We ran r2SCAN meta-GGA on cubic Pd3Te (#225) and found that its calculated Eg^SOC is 0.00 eV. As measured, Pd3Te (phase not stated) has a band gap of 0 eV (a metal, no gap).
When monoclinic WNb2Se6 (#12) is calculated with HSE06 hybrid DFT, the calculated Eg^SOC is 0.00 eV.